We ran the RPA on the spins' coupling (on r²SCAN+U's orbitals) on NiTiTeO6 in P-31c and found that its RPA ferromagnetic stabilization energy is -3 meV per magnetic atom.

We ran the RPA on the spins' coupling (on r²SCAN+U's orbitals) on O3-type NaCrO2 and found that its RPA ferromagnetic stabilization energy is -22 meV per magnetic atom.

When LiV4O5F7 in P1 is calculated with the RPA on the spins' coupling (on r²SCAN+U's orbitals) (remark: too small to rank the orders), the RPA ferromagnetic stabilization energy is -2 meV per magnetic atom.

We ran the RPA on the spins' coupling (on r²SCAN+U's orbitals) on spinel HgCr2O4 (remark: too small to rank the orders) and found that its RPA ferromagnetic stabilization energy is 4 meV per magnetic atom.

We ran the RPA on the spins' coupling (on r²SCAN+U's orbitals) on Fe4Ti2O9 in P1 and found that its RPA ferromagnetic stabilization energy is -124 meV per magnetic atom.

When CuHfF6 in C2/m is calculated with the RPA on the spins' coupling (on r²SCAN+U's orbitals) (remark: too small to rank the orders), the RPA ferromagnetic stabilization energy is 1 meV per magnetic atom.

We ran the RPA on the spins' coupling (on r²SCAN+U's orbitals) on Li5Fe7O12 in C2 and found that its RPA ferromagnetic stabilization energy is -43 meV per magnetic atom.

When grattarolaite (Fe3O3(PO4)) in R3m is calculated with the RPA on the spins' coupling (on r²SCAN+U's orbitals), the RPA ferromagnetic stabilization energy is -166 meV per magnetic atom and the single-anion-mediated magnetic coupling from the RPA is -41.6 meV.

When MnFeNb4O12 in P21212 is calculated with the RPA on the spins' coupling (on r²SCAN+U's orbitals) (remark: too small to rank the orders), the RPA ferromagnetic stabilization energy is -2 meV per magnetic atom.

When RbYMnWO6 in P21 is calculated with the RPA on the spins' coupling (on r²SCAN+U's orbitals) (remark: too small to rank the orders), the RPA ferromagnetic stabilization energy is -4 meV per magnetic atom.

When clinopyroxene CaFeSi2O6 is calculated with the RPA on the spins' coupling (on r²SCAN+U's orbitals) (remark: too small to rank the orders), the RPA ferromagnetic stabilization energy is 0.0 meV per magnetic atom.

When LaFe3(BO3)4 in R32 is calculated with the RPA on the spins' coupling (on r²SCAN+U's orbitals), the RPA ferromagnetic stabilization energy is -13 meV per magnetic atom.

When CrOF in Pmn21 is calculated with the RPA on the spins' coupling (on r²SCAN+U's orbitals), the RPA ferromagnetic stabilization energy is -11 meV per magnetic atom.

When Ba2FeUO6 in Fm-3m is calculated with the RPA on the spins' coupling (on r²SCAN+U's orbitals) (remark: too small to rank the orders), the RPA ferromagnetic stabilization energy is 5 meV per magnetic atom.

We ran the RPA on the spins' coupling (on r²SCAN+U's orbitals) on MnNbOF5·4H2O in P21 (remark: too small to rank the orders) and found that its RPA ferromagnetic stabilization energy is 0.0 meV per magnetic atom.

When Mn3Si2Se6 in P-31c is calculated with the RPA on the spins' coupling (on r²SCAN+U's orbitals), the RPA ferromagnetic stabilization energy is -26 meV per magnetic atom.

We ran the RPA on the spins' coupling (on r²SCAN+U's orbitals) on Li2VF6 in P42/mnm (remark: too small to rank the orders) and found that its RPA ferromagnetic stabilization energy is 0.0 meV per magnetic atom.

When orthorhombic YCrO3 is calculated with the RPA on the spins' coupling (on r²SCAN+U's orbitals), the RPA ferromagnetic stabilization energy is -28 meV per magnetic atom and the single-anion-mediated magnetic coupling from the RPA is -4.7 meV.

When CaMnGe2O6 in C2/c is calculated with the RPA on the spins' coupling (on r²SCAN+U's orbitals), the RPA ferromagnetic stabilization energy is -8 meV per magnetic atom.

We ran the RPA on the spins' coupling (on r²SCAN+U's orbitals) on CoC4H2O4·3H2O in Cc (remark: too small to rank the orders) and found that its RPA ferromagnetic stabilization energy is 0.0 meV per magnetic atom.

We ran the RPA on the spins' coupling (on r²SCAN+U's orbitals) on FeAl2O4 in I41/amd and found that its RPA ferromagnetic stabilization energy is -12 meV per magnetic atom.

We ran the RPA on the spins' coupling (on r²SCAN+U's orbitals) on FeNbO4 in C2/m and found that its RPA ferromagnetic stabilization energy is -81 meV per magnetic atom.

We ran the RPA on the spins' coupling (on r²SCAN+U's orbitals) on LiNiSnO4 in Imma and found that its RPA ferromagnetic stabilization energy is -11 meV per magnetic atom.

We ran the RPA on the spins' coupling (on r²SCAN+U's orbitals) on Fe7Sb10O18Br8 in P-1 (remark: too small to rank the orders) and found that its RPA ferromagnetic stabilization energy is -4 meV per magnetic atom.

We ran the RPA on the spins' coupling (on r²SCAN+U's orbitals) on K2NaMnF6 in I4/mmm and found that its RPA ferromagnetic stabilization energy is -2 meV per magnetic atom.

When CaFe2Si4O12 in C2 is calculated with the RPA on the spins' coupling (on r²SCAN+U's orbitals), the RPA ferromagnetic stabilization energy is -5 meV per magnetic atom.

We ran the RPA on the spins' coupling (on r²SCAN+U's orbitals) on sarcopside-type Ni3(PO4)2 (remark: too small to rank the orders) and found that its RPA ferromagnetic stabilization energy is -3 meV per magnetic atom.

We ran the RPA on the spins' coupling (on r²SCAN+U's orbitals) on Tl2MoF5 in Pnma and found that its RPA ferromagnetic stabilization energy is -26 meV per magnetic atom and its single-anion-mediated magnetic coupling from the RPA is -12.9 meV.

We ran the RPA on the spins' coupling (on r²SCAN+U's orbitals) on WO(PO4) in C2/c and found that its RPA ferromagnetic stabilization energy is -11 meV per magnetic atom.

When Li3FeSiO5 in Pna21 is calculated with the RPA on the spins' coupling (on r²SCAN+U's orbitals), the RPA ferromagnetic stabilization energy is -170 meV per magnetic atom and the single-anion-mediated magnetic coupling from the RPA is -85.2 meV.

We ran the RPA on the spins' coupling (on r²SCAN+U's orbitals) on Ni3(AsO4)2 in Cmce (remark: too small to rank the orders) and found that its RPA ferromagnetic stabilization energy is -3 meV per magnetic atom.

We ran the RPA on the spins' coupling (on r²SCAN+U's orbitals) on Cs2MoF6 in P-3m1 (remark: too small to rank the orders) and found that its RPA ferromagnetic stabilization energy is 0.0 meV per magnetic atom.